DFT results

RbB5C7N4 [P3m1] by DFT (r2SCAN) -> atomic volume 11.4 Å^3/atom